Simulation summary

LaFeP in P4/nmm by r²SCAN+rVV10 → absorption cross section per unit volume of a small sphere in water from 400 to 700 nm 19 μm²/μm³, absorption cross section per unit volume of a small sphere in water from 700 to 1350 nm 4.0 μm²/μm³
ZnAuTe2 in I-42d by r²SCAN+rVV10 → absorption cross section per unit volume of a small sphere in water from 400 to 700 nm 10 μm²/μm³, absorption cross section per unit volume of a small sphere in water from 700 to 1350 nm 24 μm²/μm³
HfZrRu2 in Fm-3m by r²SCAN → absorption cross section per unit volume of a small sphere in water from 400 to 700 nm 10 μm²/μm³, absorption cross section per unit volume of a small sphere in water from 700 to 1350 nm 4.7 μm²/μm³
MgTiPdPt in F-43m by r²SCAN → absorption cross section per unit volume of a small sphere in water from 400 to 700 nm 19 μm²/μm³, absorption cross section per unit volume of a small sphere in water from 700 to 1350 nm 6.8 μm²/μm³
Nb3MnGa2C2 in P3m1 by r²SCAN → absorption cross section per unit volume of a small sphere in water from 400 to 700 nm 11 μm²/μm³, absorption cross section per unit volume of a small sphere in water from 700 to 1350 nm 4.9 μm²/μm³
Zr6PdIn in I4/mmm by r²SCAN → absorption cross section per unit volume of a small sphere in water from 400 to 700 nm 17 μm²/μm³, absorption cross section per unit volume of a small sphere in water from 700 to 1350 nm 4.2 μm²/μm³
ordered Mg0.5Zn1.5Hf in P4/mmm by r²SCAN → absorption cross section per unit volume of a small sphere in water from 400 to 700 nm 15 μm²/μm³, absorption cross section per unit volume of a small sphere in water from 700 to 1350 nm 5.9 μm²/μm³
La2RuAg in Fm-3m by r²SCAN → absorption cross section per unit volume of a small sphere in water from 400 to 700 nm 14 μm²/μm³, absorption cross section per unit volume of a small sphere in water from 700 to 1350 nm 5.2 μm²/μm³
NiPdSe3 in P21/m by r²SCAN → absorption cross section per unit volume of a small sphere in water from 400 to 700 nm 20 μm²/μm³, absorption cross section per unit volume of a small sphere in water from 700 to 1350 nm 5.7 μm²/μm³
Y2TiIr4Ga3 in P-4m2 by r²SCAN → absorption cross section per unit volume of a small sphere in water from 400 to 700 nm 13 μm²/μm³, absorption cross section per unit volume of a small sphere in water from 700 to 1350 nm 5.5 μm²/μm³
ordered SrAu2Ga0.5Al1.5 in P-4m2 by r²SCAN → absorption cross section per unit volume of a small sphere in water from 400 to 700 nm 24 μm²/μm³, absorption cross section per unit volume of a small sphere in water from 700 to 1350 nm 4.0 μm²/μm³
TaMnFeGa in F-43m by r²SCAN → absorption cross section per unit volume of a small sphere in water from 400 to 700 nm 11 μm²/μm³, absorption cross section per unit volume of a small sphere in water from 700 to 1350 nm 5.2 μm²/μm³
LaZnSn in P63/mmc by r²SCAN → absorption cross section per unit volume of a small sphere in water from 400 to 700 nm 14 μm²/μm³, absorption cross section per unit volume of a small sphere in water from 700 to 1350 nm 3.9 μm²/μm³
ScHf2Pd4Si4 in Immm by r²SCAN → absorption cross section per unit volume of a small sphere in water from 400 to 700 nm 13 μm²/μm³, absorption cross section per unit volume of a small sphere in water from 700 to 1350 nm 4.6 μm²/μm³
Ba3ZrIr2O9 in P63/mmc by r²SCAN → absorption cross section per unit volume of a small sphere in water from 400 to 700 nm 5.6 μm²/μm³, absorption cross section per unit volume of a small sphere in water from 700 to 1350 nm 2.9 μm²/μm³
Nb3GaC2 in P63/mmc by r²SCAN → absorption cross section per unit volume of a small sphere in water from 400 to 700 nm 12 μm²/μm³, absorption cross section per unit volume of a small sphere in water from 700 to 1350 nm 2.6 μm²/μm³
Zr4RhPd in Cmmm by r²SCAN → absorption cross section per unit volume of a small sphere in water from 400 to 700 nm 14 μm²/μm³, absorption cross section per unit volume of a small sphere in water from 700 to 1350 nm 4.0 μm²/μm³
CuPt2Se4 in Fd-3m by r²SCAN → absorption cross section per unit volume of a small sphere in water from 400 to 700 nm 16 μm²/μm³, absorption cross section per unit volume of a small sphere in water from 700 to 1350 nm 6.4 μm²/μm³
Zr12AgIn3 in P4/mmm by r²SCAN → absorption cross section per unit volume of a small sphere in water from 400 to 700 nm 16 μm²/μm³, absorption cross section per unit volume of a small sphere in water from 700 to 1350 nm 4.1 μm²/μm³
Ca2TiIr4Si3 in P-4m2 by r²SCAN → absorption cross section per unit volume of a small sphere in water from 400 to 700 nm 13 μm²/μm³, absorption cross section per unit volume of a small sphere in water from 700 to 1350 nm 5.2 μm²/μm³
Sc3ZrGe2C2 in P3m1 by r²SCAN → absorption cross section per unit volume of a small sphere in water from 400 to 700 nm 17 μm²/μm³, absorption cross section per unit volume of a small sphere in water from 700 to 1350 nm 4.6 μm²/μm³
Hf2Ta2Pd in I4/mmm by r²SCAN → absorption cross section per unit volume of a small sphere in water from 400 to 700 nm 14 μm²/μm³, absorption cross section per unit volume of a small sphere in water from 700 to 1350 nm 4.8 μm²/μm³
Mo3Zn3C in Fd-3m by r²SCAN → absorption cross section per unit volume of a small sphere in water from 400 to 700 nm 11 μm²/μm³, absorption cross section per unit volume of a small sphere in water from 700 to 1350 nm 3.4 μm²/μm³
Ta2Nb3Ru in Cmmm by r²SCAN → absorption cross section per unit volume of a small sphere in water from 400 to 700 nm 11 μm²/μm³, absorption cross section per unit volume of a small sphere in water from 700 to 1350 nm 3.7 μm²/μm³